According to r2SCAN+rVV10//rev-vdW-DF2, the surface reaction ZrF₄* + SiI₃* → ZrF₃* + SiFI₃* on the Si-terminated ZrSi₂(021) surface (axes c < a < b) (remark: this method puts whole depositions too far uphill) has a reaction energy (each species adsorbed separately) of 1.00 eV.

At the r2SCAN+rVV10 level, charge-compensated Y-doped tetragonal HfO$_2$ (P42/nmc) with Y on 6.25% of cation sites and vacancies on 1.56% of O sites (in-plane cell vectors of the polar phase's (111) plane scaled by -2% biaxial strain, own orientation of lowest energy, one special quasi-random Hf$_{30}$Y$_2$O$_{63}$ cell) (remark: this method missed its lab check; the tetragonal cell is distorted, and is tetragonal only on average) shows an energy relative to the polar Pca21 film of 19.3 meV per formula unit.

According to r2SCAN molecular dynamics, one impact of a neutral 25 eV Kr atom on Si(100)-(2×1):Cl with one Cl per dimer Si atom (polar angle 0°, aim 0.1 Å from highest Si, trajectory clearing Cl at 1.9 Å above the top by 0.75 Å and Si at the top by 0.10 Å, T$_{slab}$ = 0 K, depth origin at the host's highest atom, positive downward) (remark: one trajectory, not a mean) has a gain in potential energy (at 1.3 fs) of -0.02 eV, a gain in potential energy (at 9.8 fs) of 0.06 eV, a gain in potential energy (at 18.5 fs) of 0.86 eV, a gain in potential energy (at 27.4 fs) of 4.81 eV, a gain in potential energy (at 33.6 fs) of 7.79 eV and a gain in potential energy (at 40.3 fs) of 6.46 eV.

According to harmonic transition-state theory on rev-vdW-DF2, the reaction SiH$_3$CH$_3$* → CH$_3$* + SiH$_3$* on Si-terminated NbSi$_2$(10$\bar{1}$2) precovered with 3.9 N(CH$_3$)$_2$ per nm² (supercell area of 1.53 nm²) (remark: this method missed its lab check on clean surfaces' barriers; the surface itself rearranges; the layer rearranges into a higher form than its reference, and a lower one may exist) has a log10 of the backward rate constant in s⁻¹ (300 °C, per site at unit coverages) of -6.0 and a log10 of the reaction probability per collision from the gas (300 °C, if the layer doesn't block it) of -20.1.

At the r2SCAN+rVV10 on rescaled r2SCAN geometries level, Br trapped at a vacancy in Pd (space group Fm-3m) (remark: not checked against measurements; run without spin, though r2SCAN would give the crystal moments; the small cell strains the interstitial, raising its energy) shows a log10 of the vacancies per host atom needed to trap half of the Br (100 °C) of -59.2, a log10 of the vacancies per host atom needed to trap half of the Br (400 °C) of -33.6 and a log10 of the vacancies per host atom needed to trap half of the Br (800 °C) of -21.8.

At the PBEsol (partly with r2SCAN force constants) + T-matrix and Boltzmann transport level, an As$_\text{O}$ center in monoclinic ZrO$_2$ (threefold-coordinated O site, charge state +5, As relaxed off-site into an interstitial–vacancy-like configuration, free-carrier scattering neglected, defect concentration 1×10²⁰ cm⁻³, directionally averaged) (remark: the same calculation in r2SCAN missed its lab check on dopants that give free carriers; the host's anharmonic force constants fit less well than usual) shows a lattice thermal conductivity at 300 K (with only the defect's mass change) of 9.95 W/(m K).

According to HSE06 ΔSCF on r2SCAN+rVV10 geometries, an O atom (in a molecule with no bond to the surface; bonded to H and Si; accepting 2 H bonds from O, donating an H bond to O) of intact adsorbed SiMe3(OH) on α-cristobalite SiO$_2$(101) surface with 4.9 single silanol groups per nm² (coverage = 0.61/nm2) (remark: not checked against measurements) has a core-level O 1s binding-energy shift (relative to O bonded to H and Si in gaseous SiMe3(OH)) of -0.07 eV.

According to HSE06, the Y$_\text{La}$–Hf$_\text{La}$ complex in A-La$_2$O$_3$ (lowest-energy structure taken separately for each charge) (remark: the supercell may bias an open shell's anisotropy; a charge isn't stable at this strain; not checked against measurements) has a change in formation energy at +2% biaxial strain in the (001) plane (charge 0) of 251 meV.

At the PBE0-D3(BJ)/SMD//B3LYP-D4 level, the aqueous cleavage of the Si-Si bond of Si(OH)-Si at a corner of a ten-atom cage cut from silicon and capped with H, as on a (111) face (a cluster model of silicon) by HF with H3O⁺ (microsolvated by 3 additional H2O, c(preassociated etchant) = 1 mol/L, associative path) (remark: this method missed its lab check; a lower path may exist) shows a Gibbs energy barrier at 25 °C (largest rise from the reactants or any minimum reached first) of 115.8 kJ/mol and a log10 of the Eyring rate per bond in s⁻¹ (25 °C, 1 mol/L of preassociated etchant) of -7.5.

At the r2SCAN on HSE06 geometries level, the Sc$_\text{Hf}$–C$_\text{O}$ complex in baddeleyite-type HfO$_2$ (charge +2, spin 1/2, on the O site with 3 Hf at a mean 2.08 Å, about C1 symmetry, nucleus: Hf with 6 O at 2.07 to 2.20 Å and 1 C at 2.29 Å, 2.29 Å from the atom with the most spin) shows a net spin on the atom (in its Voronoi cell) of 0.099 electrons.

At the r2SCAN with HSE06 band edges level, a Li$_\text{Dy}$ center in cubic Dy$_2$O$_3$ (8a site, CN = 6 (O), d$_{avg}$ = 2.28 Å) (remark: the host's gap may be too narrow; the carriers probably lie mostly on the host's atoms; 4f levels left out) shows a transition level above valence band (+2/+1) of 0.93 eV and a transition level below conduction band (+2/+1) of 4.53 eV.

At the r2SCAN+rVV10 on rescaled PBEsol geometries level, the W solute atom at the (111) surface of Ir (space group No. 225) (unreconstructed stepped (332) surface, 12.5 Å wide terraces, close-packed B steps with triangular microfacets, one first-layer Ir at the step bottom replaced by W every 8.1 Å along the step) shows a magnetic moment of W of 0.0 μB.

According to HISS, Ge on Si's site near the interface of SiO2 on Si0.5Ge0.5(001) strained to Si (2.2 Å deep in the a-SiO$_2$ layer measured from interface 1, bonded to 4 O) (remark: one site in one model; shallow levels aren't counted) has a stable charge across the gap of Si0.5Ge0.5 of 0.00 e.

At the HSE06-D3(BJ)//r2SCAN+rVV10 level, the reaction Mg(C5H5)2(g) → MgC5H5* + C5H5* (dissociative adsorption; MgC5H5 goes to the N atom and C5H5 to the Ga atom) at two top atoms that face each other across a trough (bare Ga and bare N) on GaN(10$\bar{1}$0) surface without adsorbates (1.32 nm² supercell) (remark: r2SCAN+rVV10 missed its lab check on barriers; a higher saddle may lie on the way; a lower path may exist; crowded by its periodic images; the saddle covers only a later part of the step; the saddle covers only part of the step) shows a reverse barrier of 0.17 eV.

According to RPBE on r2SCAN geometries, Ag migration by the vacancy mechanism in Mo3Al (space group Pm-3n) (on Mo's site, paired with a vacancy of Mo, rich limits set by the pure elements or spontaneous vacancies, ignoring other compounds) (remark: the same calculation in r2SCAN missed its lab check; an upper bound; diffusion in real samples may be far faster) has an activation energy of diffusion with equilibrium vacancies (Mo-rich) of 5.22 eV and an activation energy of diffusion with equilibrium vacancies (Al-rich) of 4.91 eV.

According to r2SCAN, the (100) surface of CdTe (space group F-43m) (19.7 Å slab, with a stepped cut in a cell of 6.55 × 6.55 Å, for the Cd atom 1.76 Å below the outermost atom) (remark: the clean faces are a reconstruction, which may need heat to form; may depend on the slab's thickness) has a Bader charge of 0.57 e and a shortest Cd-Te distance of 2.852 Å.

At the r2SCAN on r2SCAN+rVV10 geometries level, a surface Co atom (bonded to H and 9 Co, and to B of the adsorbate; 0.1 Å above the adsorbate-free surface's top heavy atom; one of 2 alike) beside the adsorbed product of the step B2H6 → H* + B2H5* (B2H6 dissociates at its B-H bond) on adsorbate-free Co(0001) (coverage = 1.19/nm2) (remark: the product may have lower forms) shows a Bader charge of Co (ground state) of 0.09 e, a Bader charge of Co (with the core hole, counting its charge) of -0.03 e, a local spin moment of Co (ground state) of 1.66 μB and a local spin moment of Co (with the core hole) of 0.35 μB.

At the optB88-vdW//rev-vdW-DF2 level, the reaction AlH3(N(CH3)3)* → AlH2(N(CH3)3)* + H* on Al/Rh-terminated RhAl(110) precovered with 15.8 Al per nm² (supercell area of 1.01 nm²) (remark: the same calculation in rev-vdW-DF2 missed its lab check on clean surfaces' barriers; the surface itself rearranges; an adsorbed state may be short-lived; the barrier may be too high, as the path starts above the reactants' lowest state) shows an activation barrier from the adsorbed reactant of 0.58 eV.

According to harmonic transition-state theory on RPBE//rev-vdW-DF2, Si$_2$H$_6$* + I* → SiH$_3$SiH$_2$* + HI* on the Si-terminated HfSi(210) surface (b < c < a) (remark: an adsorbate has partly split; the barrier may be too low, as DFT didn't follow the whole path; the barrier may be far too high, as the path may not begin at the reactant's lowest pose) has a log10 of the forward rate constant in s⁻¹ (200 °C, per site at unit coverages) of -4.3, a log10 of the forward rate constant in s⁻¹ (300 °C, per site at unit coverages) of -1.0, a log10 of the forward rate constant in s⁻¹ (400 °C, per site at unit coverages) of 1.3 and a log10 of the backward rate constant in s⁻¹ (300 °C, per site at unit coverages) of 7.9.

According to HSE06, Cu on Si's site in 3C-SiC (space group F-43m) (3C polytype, charge -1, spin 1, about C3v symmetry, nucleus: Cu with 4 C at 1.99 to 2.02 Å, part of the defect and with the most spin) (remark: transition-metal guests' couplings missed their lab check; much of the isotropic part may be the PAW potential's error; the orbital term is left out, and may be large) has a principal ⁶³Cu hyperfine value (smallest in size) of -97.2 MHz, a principal ⁶³Cu hyperfine value (middle in size) of -97.2 MHz, a principal ⁶³Cu hyperfine value (largest in size) of -250 MHz and a core-polarization part of the isotropic ⁶³Cu hyperfine coupling of -63.9 MHz.

According to r2SCAN, ZnO (P63mc) at a doping level of 1.2×10²¹ cm⁻³ (2.78% substitution of Zn by P) (neutral dopants in periodic images, cell of undoped host at r2SCAN, C$_s$, no SOC) (remark: not checked against measurements) has a theoretical band gap of the undoped host of 1.232 eV.

At the r2SCAN level, an O atom (bonded to 4 In; 2.80 Å from the defect) at an O vacancy (charge 0; the missing O was bonded to 3 In and 1 Zn; nearest metals In at 2.0 Å, In at 2.2 Å, In at 2.5 Å, Zn at 3.3 Å and In at 3.5 Å) in amorphous indium zinc oxide with an atomic In:Zn ratio of 5:1 (remark: such values missed their lab check; a learned potential made the glass; it may ionize in a larger cell) shows a quadrupole coupling C_Q of ¹⁷O of -1.97 MHz and a field-gradient asymmetry η of 0.79.

According to RPBE//rev-vdW-DF2, SiHCl2 adsorbed on Si-terminated CoSi2(111) precovered with 3.4 (EtCp) per nm² (1.49 nm² cell) (remark: the same calculation in rev-vdW-DF2 missed its lab check on clean surfaces; the layer has a lower arrangement that the search missed) has a formation energy (against HCl(g), SiH4(g) and H2(g)) of -0.96 eV.

According to PBEsol ΔSCF on r2SCAN geometries, Cu on Ga's site next to N on As's site in zinc-blende GaAs (space group F-43m) (charge -2, atom: Ga with 1 N at 1.99 Å and 3 As at 2.52 Å, 2.0 Å from the defect) (remark: such values missed their lab check, which had only other elements; one k-point can split like atoms by about 0.3 eV) has a core-level Ga 2p binding-energy shift (relative to the perfect crystal) of -0.30 eV.

At the LAK on r2SCAN geometries level, substitutionally W-doped MgZnO$_2$ (Pmc21), W_Mg on 3.12% of the Mg sites, 6.6×10²⁰ cm⁻³ (ordered (non-random) alloy, ordered array of neutral dopants, undoped-host r2SCAN cell, site point group Cs, SOC off) (remark: not checked against measurements; another form is close in energy, and other methods may prefer it) shows a shift on doping of the lowest level into which the valence band edge splits (majority spin) of -0.083 eV, a spectral weight of the lowest level into which the valence band edge splits (majority spin) of 31 %, a shift on doping of the second-lowest level into which the valence band edge splits (majority spin) of 0.035 eV and a spectral weight of the second-lowest level into which the valence band edge splits (majority spin) of 56 %.

According to r2SCAN on HSE06 geometries, Sn on Ga's site next to interstitial O in beta-Ga2O3 (space group C2/m) (charge 0, spin 1/2, on the Ga site with 6 O at a mean 2.00 Å, about C1 symmetry, nucleus: Ga with 6 O at 1.86 to 2.20 Å, 3.37 Å from the atom with the most spin) (remark: this charge is never the stable one) has a quadrupole coupling eQVzz/h of ⁶⁹Ga of -24.2 MHz and a net spin on the atom (in its Voronoi cell) of -0.002 electrons.

According to PBEsol, a perovskite (SrHfO$_3$)_8 cell with 1 H inserted interstitially and In occupying 1 of the Hf positions (lowest-energy config. found, stress = 0, SG P1, pseudocubic a ≤ b ≤ c) (remark: not checked against measurements; includes local shifts around the defects) has a mean polar displacement of Hf along a of 0.009 Å, a mean polar displacement of Hf along b of 0.004 Å, a mean polar displacement of Hf along c of 0.017 Å and an ionic polarization from formal charges of 2.1 μC/cm².

According to r2SCAN, an In atom (bonded to 5 O; 2.85 Å from the defect) at an O vacancy with one H 2.6 Å away (charge -1; as H on metal; the missing O was bonded to 3 In; the metals nearest to the vacant site are In at 1.6 Å, In at 2.2 Å, In at 2.5 Å, In at 2.8 Å and Ga at 3.0 Å) in amorphous indium gallium oxide with an atomic In:Ga ratio of 3:1 (remark: not checked against measurements; a learned potential made the glass; it may ionize in a larger cell; metals trap two of the electrons, and in HSE06 such forms are almost never as stable as charge +1; without the cell's charged background, about 0.2 eV higher per unit of positive charge; with the core hole its sign may differ) has an initial-state In 1s binding-energy shift (relative to its element's mean in the defect-free film) of 0.17 eV and an initial-state In 1s binding-energy shift (relative to the same atom without the defect) of 0.25 eV.

At the r2SCAN level, a Si vacancy near the SiO$_2$/relaxed Si$_{0.75}$Ge$_{0.25}$(001) interface (in the Si$_{0.75}$Ge$_{0.25}$, 7.9 Å away from interface 1, site bonded to 1 germanium and 3 silicon atoms) (remark: one site in one model; one charge is only metastable; the same calculation in HSE06 missed its lab check) shows a transition level above valence band of Si0.75Ge0.25 (+2/+1) of -0.44 eV and a transition level above valence band of Si0.75Ge0.25 (+1/0) of -0.14 eV.

At the B3LYP-D4/C-PCM with no outer waters level, [Mn(C$_2$H$_6$O$_7$P$_2$)(H$_2$O)$_4$]⁺ in aqueous solution (octahedral, quintet, ligand bound by 2 phosphoryl O, protonated at alcohol O and phosphoryl O ×2; ligand, in any protonation state: 1-hydroxyethane-1,1-diphosphonate) shows a highest harmonic wavenumber of 3827 cm-1.

At the r2SCAN on HSE06 geometries level, the Y$_\text{Zr}$–W$_\text{Hf}$ complex in ZrHfO$_4$ (space group No. 7) (polar orthorhombic phase, Hf and Zr in alternate (001) planes, charge -1, spin 1, about C1 symmetry, nucleus: O with 1 W at 2.10 Å, 2 Zr at 2.15 to 2.30 Å and 1 Hf at 2.22 Å, 2.1 Å from the atom with the most spin) (remark: in a test radical the isotropic part was over 25% off the all-electron value) shows an isotropic ¹⁷O hyperfine coupling a of -2.17 MHz and an axial ¹⁷O hyperfine coupling b (A∥ = a + 2b) of 1.60 MHz.

At the r2SCAN ΔSCF level, an O atom (neighbours Ga at 1.83 Å (which has 5 O), Zn at 1.83 Å (4 O), Ga at 1.92 Å (3 O); 2.42 Å from the defect) at an O vacancy holding one H (charge -1; as H on metal; the missing O was bonded to 2 Ga and 1 Zn; nearest metals Ga at 1.5 Å, Ga at 1.5 Å, Zn at 2.1 Å, Zn at 3.5 Å and Zn at 3.6 Å) in amorphous In-Ga-Zn oxide (In:Ga:Zn = 1:4:1) (remark: not checked against measurements; a learned potential made the glass; metals trap two of the electrons, and in HSE06 such forms are almost never as stable as charge +1; without the cell's charged background, about 0.2 eV higher per unit of positive charge) shows a core-level O 1s binding-energy shift (relative to its element's mean in the defect-free film) of -0.51 eV.